Calculated properties

Q: What does r²SCAN+rVV10 give for a (10-10)-oriented surface of BaNi3 (R-3m) (11.7 Å thick film)?
A: The surface energy γ is 1.65 J/m2.